Calculated properties

With BEEF-vdW, we obtain for Ba4 Cd1 Mg3 [Im-3m, No. 229] a formation energy of -0.1 eV per atom.
Calculations on Cd1 Pb5 S6 [C2/m, No. 12] with DFT (PBEsol) yield a formation energy of -0.6 eV per atom.
Calculations on a P_S center (site 3 of 3) in Ge3 S3 Sc2 Te3 [R3m, No. 160] (16.7% P substitution) with r2SCAN+rVV10 yield a lattice constant a of 3.875 Å, a lattice constant c of 62.92 Å, a mean distance from the doped site to its 3 nearest neighbours of 2.436 Å and a change in volume per atom of -0.858 %.
As measured, Ag (Fm-3m) has a mean surface energy of 1.13 J/m² (solid-vapor interface). Calculations on the Ag(311) surface (7.3 Å slab) with PBEsol+D3(BJ) (remark: doubtful: it includes the strain energy of another functional's geometry) yield a surface energy of 1.8 J/m².
Calculations on a neutral V_Li center (site 2 of 2) in Li2 Rb2 Te4 Zr1 [C2, No. 5] (pure-element reservoirs, 36-atom supercell) with DFT (PBEsol) yield a formation energy of 2.5 eV.
Calculations on a neutral V_Nb center (4-fold site) in Nb2 O8 Ti1 Zn1 [P2, No. 3] (pure-element reservoirs, 24-atom supercell) with r2SCAN meta-GGA yield a formation energy of 16.9 eV.
Calculations on the (100) surface of GdCu2Ge2 [I4/mmm] (6.0 Å film) with r2SCAN meta-GGA yield a magnetic moment of 1.5 μB per atom.
Calculations on a (110)-oriented film of N1 Zr4 (approx. thickness 11 Å, Sn instead of the outermost Zr) with r2SCAN meta-GGA yield a work function of 4.8 eV.
With DFT (PBEsol), we obtain for B2 Ir5 Sc2 V1 [P4/mbm, No. 127] a density of states within about 0.4 eV of the Fermi level of 0.546 states/eV per atom, a spin polarisation near the Fermi level of 21.11 % and a largest spin moment on one atom of 0.551 μB.
Calculations on a free-standing 2D crystal of Cl6 Na2 Zr1 [R-3, No. 148] (N = 3 layers) with rVV10 (remark: doubtful) yield an electron effective mass of 2.45 electron masses.
With DFT (PBEsol), we obtain for Ca substituting for Ba in BaYMnS4 [P21/m] (1 in 4) a substitution energy of 0.8 eV.
Calculations on a neutral In interstitial in La9In3C2 [P-3m1] (28-atom cell, from the pure elements) with r2SCAN+SOC (remark: doubtful: it includes the strain energy of another functional's geometry) yield a formation energy of 1.0 eV.
Calculations on a neutral Cu_Se center in Cu1 In1 Mn2 Se4 [I-42m, No. 121] (32-site supercell) with optPBE-vdW (remark: doubtful) yield a net spin moment of the cell of 0.334 μB and a largest spin moment on one atom of 4.048 μB.
With r2SCAN+rVV10, we obtain for Ir4Ni [R-3m] a density of states within about 0.4 eV of the Fermi level of 1.063 states/eV per atom.
Calculations on Al6 Cu3 Ir1 [P3m1, No. 156] with PET-OMAD-S (machine-learned potential) yield a lowest optical phonon at the zone centre (negative if imaginary) of 78.70 cm⁻¹.
Calculations on the (110) surface of InMnI3 [C2/m] (8.5 Å film) with HSE12 (remark: not the ground state) yield a calculated band gap of 3.2 eV.